Simulation summary

freestanding (-111)-oriented monoclinic HfO<sub>2</sub> (P21/c) thin film with a thickness of 6 cation layers, clean surfaces, 2 Nd substituting for Hf and 1 O vacancy per 44 Å² cell, dopants in the subsurface (second) cation layer; r²SCAN+rVV10 (remark: not checked against measurements; includes a move of the O vacancy to the surface); distance from the O vacancy to the nearest Nd atom: 4.64 Å